compound	space group	system	method	calculated VBM–CBM gap [eV]	measured
cubic perovskite LaAlO3	-	+2.4% (001) biaxial strain	HSE06@PBE	4.73	unstrained LaAlO3 (perovskite): band gap 5.6 eV (d-state bandgap)
Sc2GeTiO7	Cm	on the lattice of Sc2GeSiO7	HSEsol	6.04	-
cubic MgAg6Cl8	No. 225	-	PW91	1.14	-
cubic NaLaSn2O6	No. 225	-	GGA-PBEsol	1.60	-